AgAlSeS [I212121] was studied in DFT-PBEsol, where its formation energy equals -0.66 eV per atom.
platinum rhenium sulfide (PtReS4) [P2/m] was studied in rVV10 (remark: doubtful: it includes the strain energy of another functional's geometry), where its formation energy equals -0.34 eV per atom.
Within LAK, MgCu2-type ScAl2 (remark: doubtful: it includes the strain energy of another functional's geometry) is found to have a formation energy of -0.54 eV per atom. Experimentally, ScAl2 (Fd-3m) has a formation enthalpy of -141.6 kJ/mol (reaction calorimetry).
Within MACE-MPA-0 (machine-learned potential), tantalum zirconium nitride (TaZrN2) [P4/mmm] is found to have a formation energy of -1.31 eV per atom.
Within SevenNet-l3i5 (machine-learned potential), cesium potassium tin fluoride (CsKSnF6) [P3m1] is found to have a formation energy of -2.79 eV per atom.
Within DFT-PBE, NaBi2 [Fd-3m] is found to have a formation energy of -0.13 eV per atom.
the Pt-Cu-Au compound Pt2CuAu [Fm-3m] was studied in PET-MAD-S 1.6 (machine-learned potential), where its formation energy equals 0.08 eV per atom.
Within DFT-PBEsol, marcasite-type OsAs2 is found to have a formation energy of -0.24 eV per atom.
Within DFT-PBE, samarium lanthanum nickel antimonide (SmLa2Ni2Sb7) [Cmmm] is found to have a formation energy of -0.58 eV per atom.
Within DFT (r2SCAN), molybdenum vanadium oxide (MoV3O8) [Cm] is found to have a formation energy of -2.42 eV per atom.
Within PET-OMat-S (machine-learned potential), HfNb2N3 [P4/mmm] is found to have a formation energy of -1.23 eV per atom.
Within DFT-PBE, Tb3Ni8B6 [Fmmm] is found to have a formation energy of -0.45 eV per atom.
Within WC, ordered Zr0.25Hf0.75O2 [C222] (remark: doubtful: it includes the strain energy of another functional's geometry) is found to have a formation energy of -3.57 eV per atom.
hafnium zirconium titanium oxide (HfZr2TiO8) [R-3m] was studied in MACE-MPA-0 (machine-learned potential), where its formation energy equals -3.36 eV per atom.
Within DFT-PBE, cesium potassium niobium oxide (CsKNb2O6) [P4/mmm] (remark: doubtful: it includes the strain energy of another functional's geometry) is found to have a formation energy of -2.38 eV per atom.
calcium magnesium bismuth fluoride (CaMgBiF) [P4/nmm] was studied in optB88-vdW, where its formation energy equals -1.98 eV per atom.